DFT results

| compound | symmetry | method | result |
|---|---|---|---|
| LaYBiTe | R3m | r2SCAN+rVV10 | electron occupation of the 6p subshell per bismuth atom 3.8; normalized first moment of the occupied Bi 6p projected density of states about EF -2.64 eV; electron occupation of the 5s subshell per tellurium atom 1.6; normalized first moment of the occupied Te 5s projected density of states about EF -12.49 eV; electron occupation of the 5p subshell per tellurium atom 4.5; normalized first moment of the occupied Te 5p projected density of states about EF -4.25 eV |
| La2AgGa4Al3 | P-4m2 | DFT (r2SCAN) | electron occupation of the 4s subshell per gallium atom 1.1; normalized first moment of the occupied Ga 4s projected density of states about EF -7.02 eV; electron occupation of the 4p subshell per gallium atom 2.3; normalized first moment of the occupied Ga 4p projected density of states about EF -3.22 eV; electron occupation of the 3p subshell per aluminum atom 2.0; normalized first moment of the occupied Al 3p projected density of states about EF -3.80 eV |
| Pd2Au5Zn5 | C2/m | DFT (r2SCAN) | electron occupation of the 4d subshell per palladium atom 9.6; normalized first moment of the occupied Pd 4d projected density of states about EF -3.17 eV; electron occupation of the 5d subshell per gold atom 9.8; normalized first moment of the occupied Au 5d projected density of states about EF -4.81 eV; electron occupation of the 3d subshell per zinc atom 10; normalized first moment of the occupied Zn 3d projected density of states about EF -7.64 eV |
| AgRhPuO6 | C2/c | DFT (r2SCAN) | electron occupation of the 5f subshell per plutonium atom 4.8; normalized first moment of the occupied Pu 5f projected density of states about EF -2.67 eV; electron occupation of the 2p subshell per oxygen atom 4.6; normalized first moment of the occupied O 2p projected density of states about EF -4.01 eV |
| NiCr2GeO6 | R3 | r2SCAN+U | electron occupation of the 3d subshell per nickel atom 8.2; Ni 3d-band center vs. VBM (occupied states) -2.85 eV; electron occupation of the 3d subshell per chromium atom 4.1; Cr 3d-band center vs. VBM (occupied states) -2.11 eV; electron occupation of the 4s subshell per germanium atom 0.6; Ge 4s-band center vs. VBM (occupied states) -8.04 eV |
| LaAu3Ga2 | C2/m | DFT (r2SCAN) | electron occupation of the 5d subshell per lanthanum atom 2.1; normalized first moment of the occupied La 5d projected density of states about EF -2.59 eV; electron occupation of the 4f subshell per lanthanum atom 0.2; normalized first moment of the occupied La 4f projected density of states about EF -2.09 eV; electron occupation of the 5d subshell per gold atom 9.6; normalized first moment of the occupied Au 5d projected density of states about EF -4.78 eV |
| manganic sulfate (Mn2(SO4)3) | C2/c | r2SCAN+U | electron occupation of the 3d subshell per manganese atom 4.9; Mn 3d-band center vs. VBM (occupied states) -3.35 eV; electron occupation of the 3p subshell per sulfur atom 1.2; S 3p-band center vs. VBM (occupied states) -6.25 eV; electron occupation of the 2p subshell per oxygen atom 4.9; O 2p-band center vs. VBM (occupied states) -3.08 eV |
| PtSnTe | P2_13 | DFT (r2SCAN) | electron occupation of the 5d subshell per platinum atom 8.9; Pt 5d-band center vs. VBM (occupied states) -3.65 eV; electron occupation of the 5s subshell per tin atom 1.6; Sn 5s-band center vs. VBM (occupied states) -7.16 eV; electron occupation of the 5p subshell per tin atom 2.4; Sn 5p-band center vs. VBM (occupied states) -3.22 eV |